Calculated properties

We ran optB88-vdW//rev-vdW-DF2 on loss of one N atom from adsorbed CCN to the surface, forming C2* and N*, on Al-terminated Al3Ti(110) (remark: not checked against measurements) and found that its ΔE_rxn (species adsorbed separately) is 0.08 eV.

We ran PBE0-D3(BJ)//ωB97X-D3(BJ) on the gas-phase dissociative ionization e⁻ + AlMe2(dmae) → AlMe(dmae) + CH3⁺ + 2 e⁻ (dmae: 2-dimethylaminoethoxo) (remark: not checked against measurements) and found that its E_th (thermochemical, 0 K) is 13.54 eV.

When a Zn_In center in InN (charge -1, no free-carrier scattering, 1e20 defects/cm³, averaged over directions) is calculated with r²SCAN + T-matrix and Boltzmann transport (remark: this method missed its lab check on dopants that give free carriers; the defect's scattering is probably a little low), the lattice thermal conductivity at 300 K with defect scattering from force-constant changes only is 87.1 W m-1 K-1.

We ran LAK on r²SCAN geometries on an In atom (neighbours O at 2.05, 2.11, 2.21 and 2.27 Å; nearest metal Zn at 2.79 Å; 2.06 Å from the defect) with the most spin in its sphere at an O vacancy (charge +1; the missing O was bonded to 2 In and 2 Zn; nearest metals Zn at 1.7 Å, In at 2.1 Å, Zn at 2.3 Å, In at 2.4 Å and In at 3.8 Å) in amorphous multicomponent oxide with In, Ga and Zn cations in a mole ratio of 3:1:1 (remark: a learned potential made the glass; it may ionize in a larger cell; this form is never the stable one in HSE06) and found that its s-projected atomic spin population (PAW sphere) is 0.086 electrons, its atomic p spin population (PAW sphere) is 0.062 electrons and its net spin of d character in the atom's projector augmented-wave sphere is 0.009 electrons.

We ran r²SCAN-D4//ωB97X-D3(BJ) on the gas-phase dissociative ionization e⁻ + BCl2(OtBu) → BCl2 + OtBu⁺ (rearranged) + 2 e⁻ (remark: not checked against measurements) and found that its E_th (thermochemical, 0 K) is 11.38 eV.

When the surface reaction Ti(CH3)Cl3* + AlH3* → Ti(CH3)Cl2* + AlH3Cl* on the Al-terminated γ-TiAl(110) surface is calculated with optB88-vdW//rev-vdW-DF2 (remark: this method puts whole depositions too far uphill; a bond is so stretched that an adsorbate may be little more than its pieces), the ΔE_rxn (species adsorbed separately) is -0.13 eV.

When the third transition state in the aqueous cleavage of the Si-O bond of Si(OH)-O at a corner of the cube Si8O12, whose other corners bear H (a cluster model of SiO2) by HF with H3O⁺ (3 further explicit waters, etchant at 1 mol/L, its parts already together, associative path; at this point: Si-O breaks and H transfer) is calculated with B3LYP-D4/C-PCM, the Si–O distance to the leaving group is 1.888 angstrom and the magnitude of the imaginary vibrational frequency is 589 cm⁻¹.

We ran r²SCAN+rVV10 on polar orthorhombic (Pca21) ZrO2 with Gd on 6.25% of the cation sites and compensating vacancies on 1.56% of the O sites ((111) film at +1% biaxial strain, one quasi-random Zr30Gd2O63 cell, uniform polarization reversal with oxygen crossing the cation planes, through Pbcm) (remark: 4f levels left out) and found that its volume per cation site at the transition state is 34.19 Å^3 and its theoretical band gap (at the transition state) is 3.53 eV.

When the gas-phase dissociation nHexNH2 → CH3CH2CH2CH2CH2CHNH2 + H (parent molecule: hexylamine) is calculated with ωB97M-V//ωB97X-D3(BJ) (remark: not checked against measurements), the bond dissociation energy at 0 K is 3.86 eV.

When the reaction O-H* + BuCCH → O-(BuCCH·H)* (BuCCH = 1-hexyne) on SiOCH, modeled as methylated amorphous SiO2 with 2.8 Si-CH3 and 1.4 OH per nm² (1.45 nm² cell) is calculated with rev-vdW-DF2//r²SCAN+rVV10 (remark: r2SCAN+rVV10 missed its lab check on barriers; one patch of a glass that a learned potential made; the slab may have a lower form), the reaction barrier from the adsorbed state is 1.90 eV and the ΔE‡ relative to the separated reactants is 1.17 eV.

When electron-impact cracking of GaH2F gas to GaH2⁺ + F + 2e⁻ is calculated with CCSD(T)//ωB97X-D3(BJ) (remark: not checked against measurements), the E_th (thermochemical, 0 K) is 12.74 eV.

We ran r²SCAN ΔSCF on r²SCAN+rVV10 geometries on a P atom (in PH2; bonded to 2 H, and to Si and Ti of the surface) of reacted PH3 (split into PH2 (on Si and Ti) and H (on Si and Ti)) on pristine (001) facet of C54-type TiSi2 (coverage 0.64 per nm²) (remark: its lab check passed, but had no case like this; the thin slab distorts; the surface is metastable, as it has a lower form; other products may be lower) and found that its BE(P 2p3/2) relative to the Fermi edge with single-line experimental calibration is 129.81 eV.

We ran ωB97M-V//ωB97X-D3(BJ) on the gas-phase EI fragmentation pathway Ti(O)H + e⁻ → TiO + H⁺ + 2e⁻ (remark: not checked against measurements) and found that its E_th (thermochemical, 0 K) is 16.12 eV.

When Al,Ge-codoped polar orthorhombic (Pca2_1) Hf0.5Zr0.5O2 with Al on 12.5% and Ge on 6.25% of the cation sites and compensating vacancies on 3.12% of the O sites (stress-free, one quasi-random Hf13Zr13Al4Ge2O62 cell) is calculated with r²SCAN+rVV10 (remark: the polar phase is strongly distorted), the effective coordination of Ge atoms is 5.2, the mean bond length around Ge is 1.893 angstrom, the effective coordination of O atoms is 2.9 and the mean bond length around O is 2.052 angstrom.

When the Ru(C2H4)Cl(CO)3 adsorbate on Ru(0001) is calculated with RPBE//rev-vdW-DF2 (remark: the same calculation in rev-vdW-DF2 missed its lab check; a ligand is bound by another atom than usual; some starts fell apart, so it may be short-lived), the ΔE_f (vs. Ru(s), CH4(g), H2O(g), HCl(g), H2(g)) is 6.23 eV.

When the reaction Hf(NEtMe)4 → C12H31HfN4* + H* (by C-H scission; Hf(NEtMe)4 = tetrakis(ethylmethylamido)hafnium) on bare Pt(111) (1.07 nm² cell, gas at 10 Pa) is calculated with transition-state theory on rev-vdW-DF2//r²SCAN+rVV10 (remark: this method missed its lab check on sticking probabilities; assumes that the H is carried off; crowded by its periodic images; its electronic state is in doubt; with estimated vibrations), the log₁₀ of the net reaction rate per surface site (s⁻¹) at 150 °C, side reactions ignored is 4.1, the log₁₀ of the net reaction rate per surface site (s⁻¹) at 250 °C, side reactions ignored is 4.1, the log₁₀ of the net reaction rate per surface site (s⁻¹) at 350 °C, side reactions ignored is 4.0 and the log₁₀ of the net reaction rate per surface site (s⁻¹) at 450 °C, side reactions ignored is 4.0.